Calculated properties

With LDA, we obtain for a (001)-oriented surface of Hf-Ru-Au compound Hf2RuAu6 (space group C2/m) (film thickness 6.2 Å) (remark: doubtful: it includes the strain energy of another functional's geometry) a surface formation energy of 2.20 J/m^2.

Calculations on Au3TaSe2S2 (space group Cmm2) with PBEsol yield an aggregate compressional wave velocity V_P of 2.859 km s⁻¹, a transverse acoustic velocity v_T in polycrystalline form of 1.570 km s⁻¹ and a θ_D from elastic constants of 175.8 K.

Calculations on the Ba-Ca-Zn compound BaCaZn (space group C2/m) with WC (remark: doubtful: it relaxed to a cell whose proportions differ from the given one's by over 8%) yield an electronic density of states near the Fermi level (within about 0.2 eV) of 1.048 states/eV per atom.

Calculations on PtPd2Te6 (space group P-3m1) with r2SCAN yield an electronic density of states near the Fermi level (within about 0.4 eV) of 0.434 states/eV per atom.

Calculations on the potassium hafnium zirconium oxide K2HfZrO6 (space group Cm) with r2SCAN yield a mean atomic volume of 14.3 Å³/atom.

With MACE-MPA-0 (machine-learned potential), we obtain for ramsdellite TiO2 (100) (space group Pnma) (film thickness 4.7 Å) a surface formation energy of 0.34 J/m^2. As measured, TiO2 (rutile, P42/mnm) has a mean surface energy of 2.2 J/m² (surface enthalpy).

With r2SCAN, we obtain for the Cl_O defect in Eu2OI2 (space group Ibam) (on 1 of 6 sublattice sites) (remark: doubtful: it includes the strain energy of another functional's geometry) a substitutional energy of 2.68 eV.

With r²SCAN+rVV10, we obtain for the niobium sulfide Nb3S4 (space group P63/m) an electronic density of states near the Fermi level (within about 0.4 eV) of 0.405 states/eV per atom.

Calculations on Sc4AsSe3 (space group I4/mmm) with LAK yield an electronic density of states near the Fermi level (within about 0.4 eV) of 0.492 states/eV per atom.

With PBEsol, we obtain for the V-Cr-W compound VCr5W2 (space group C2) (remark: doubtful: it relaxed to a cell whose proportions differ from the given one's by over 8%) a mean atomic volume of 12.6 Å³/atom.

Calculations on the Hf_Ti defect (3-fold site) in titanium tungsten carbide Ti2W2C3 (space group R3m) (on 1 of 8 sublattice sites) with r2SCAN yield a substitutional energy of 0.19 eV.

Calculations on a neutral Mg vacancy (site 1 of 4) in Mg7CuO8 (space group P4/mmm) (32-atom cell) with LDA (remark: doubtful: a missing or small moment may come from starting with too little spin, or none) yield an electronic density of states near the Fermi level (within about 0.4 eV) of 0.067 states/eV per atom.

Calculations on SnBa2SiS6 (space group C2) with WC (remark: doubtful: it includes the strain energy of another functional's geometry) yield an E_form of -1.21 eV/atom.

Calculations on the Ca-Pt-Zn compound CaPtZn3 (space group Cmcm) with SOGGA (remark: doubtful: it includes the strain energy of another functional's geometry) yield an E_form of -0.39 eV/atom.

Calculations on the v_Zr⁰ defect in Pd3ZrGe3Si (space group Pm) (relative to the pure elements, supercell of 32 atoms) with r²SCAN+SOC (remark: doubtful: it includes the strain energy of another functional's geometry) yield an E_form of 2.09 eV.

With r2SCAN, we obtain for a sheet of InSiTeS2 an average electron effective mass of 0.54 m_0.

Calculations on Ta substituting for Pb in PbO2 (space group Pnma) (1 in 8) with r2SCAN yield a length of lattice vector a of 7.978 angstrom, a b lattice parameter of 3.572 angstrom, a c-axis length of 5.653 angstrom, an average of the 7 shortest interatomic distances from the doping site of 2.096 angstrom and an atomic volume change ΔΩ/Ω_0 of 0.071 %.

With r2SCAN, we obtain for a (001) film of rhodium boride Rh2B (t ≈ 8 Å, outermost Rh atoms replaced with Ru) an electronic density of states near the Fermi level (within about 0.2 eV) of 1.115 states/eV per atom.

With HSE06, we obtain for the Ge_Mn⁰ defect in Mn2GeS4 (space group Fd-3m) (relative to the pure elements, supercell of 28 atoms) (remark: doubtful: it includes the strain energy of another functional's geometry) an E_form of 2.27 eV.

Calculations on the Cd_Au defect in Pd-Au-In compound Pd2AuIn (space group P4/mmm) (on 1 of 8 sublattice sites) with LDA yield an electronic density of states near the Fermi level (within about 0.4 eV) of 0.230 states/eV per atom.

With r²SCAN+SOC, we obtain for a (100)-oriented surface of lead tin sulfide PbSn4S5 (space group I4) (film thickness 4.6 Å) (remark: doubtful: it includes the strain energy of another functional's geometry) a surface formation energy of 0.22 J/m^2.

With r2SCAN, we obtain for a (010)-oriented surface of Ba-Ca-Ni compound BaCaNi (space group P21/m) (film thickness 6.2 Å) a surface formation energy of 0.54 J/m^2.

Calculations on a sheet of TaCoTe2 (space group P21/c) (2 layers) with HSEsol yield a work function Φ of 4.68 eV.

With r2SCAN, we obtain for the Pb_Hg defect in Ta-Hg compound TaHg3 (space group Pm-3m) (x_Pb = 8.33%) a length of lattice vector a of 4.328 angstrom, an average of the 12 shortest interatomic distances from the doping site of 3.090 angstrom and an atomic volume change ΔΩ/Ω_0 of 1.584 %.